DFT results

formula, symmetry, case, functional, remark, γ_surf [J/m^2]
SmScO3, Pnma, (100) surface, r2SCAN meta-GGA, -, 1.39
Ga3Ir(NO2)4(NO3)16, P1, (11-1) surface, r2SCAN meta-GGA, perhaps lowered by a distortion, 0.08
UReB4, Pbam, (081) surface, r²SCAN+rVV10, -, 3.14
MoCrO4, #65, (112) surface plane, r2SCAN meta-GGA, -, 1.37
CuNa2KO2, #107, (112) surface plane, r²SCAN+rVV10, may be polar, 0.70
Zn2CdMgO4, #31, (110) surface plane, r2SCAN meta-GGA, -, 1.08
In32AgAs7P24, #35, (001) surface plane, r²SCAN+rVV10, -, 1.02
K3Cs, #194, (11-21) surface plane, r²SCAN+rVV10, -, 0.12
Ti2ZrPb3O9, #25, (100) surface plane, r2SCAN meta-GGA, -, 0.85
Sn4Ir3, #62, (101) surface plane, r2SCAN meta-GGA, -, 0.98
Li4Mg, R-3m, (0001) surface, r²SCAN+rVV10, -, 0.56
La4SbTe7, #115, (001) surface plane, r2SCAN meta-GGA, -, 0.36
Ag5SbS4, #36, (111) surface plane, r²SCAN+rVV10, -, 0.49
ZrPbO3, #148, (0001) surface plane, r²SCAN+rVV10, -, 0.18
PbCuAsS3, Pmn21, (001) surface, r²SCAN+rVV10, may be polar, 0.64
Zn2CdMgTe4, #121, (103) surface plane, r2SCAN meta-GGA, -, 0.43
Al2SeS2, #109, (310) surface plane, r2SCAN meta-GGA, -, 0.52
Nb2S, #129, (001) surface plane, r²SCAN+rVV10, -, 0.35
OsZr, #221, (210) surface plane, r2SCAN meta-GGA, -, 2.77
CdSe, #186, (10-12) surface plane, r²SCAN+rVV10, may be polar, 0.78
BaTeS3, #62, (001) surface plane, r²SCAN+rVV10, -, 0.41
Bi5Sn2In5, #12, (31-3) surface plane, RPBE, -, 0.15
Al3CuEr3Si2, #189, (10-10) surface plane, DFT-LDA, -, 1.53
InAg2Te3, #9, (22-1) surface plane, r²SCAN+rVV10, -, 0.41